Q: What does HSE06 on r2SCAN geometries give for an O atom (bonded to 1 In and 3 Zn; 2.96 Å from the defect) at interstitial H (charge -1; as a hydroxyl; nearest metals Zn at 2.4 Å, In at 2.5 Å, Zn at 2.5 Å, Zn at 2.9 Å and Ga at 3.1 Å) in low-density amorphous structure of InGaZnO4 at 4.75 grams per cubic centimetre (remark: such values missed their lab check; a learned potential made the glass; metals trap two of the electrons, and in HSE06 such forms are almost never as stable as charge +1)?
A: The quadrupole coupling C_Q of ¹⁷O is -1.64 MHz.